DFT results

1. Zr on the Cu site at the (112)[1-10] symmetric tilt grain boundary in θ-CuAl2, most stable site, one solute atom per 0.83 nm²: DFT (r2SCAN) shortest Zr-Cu distance from the solute 2.62 Å, shortest Zr-Al distance from the solute 2.70 Å, Voronoi volume of the Zr solute 16.4 Å³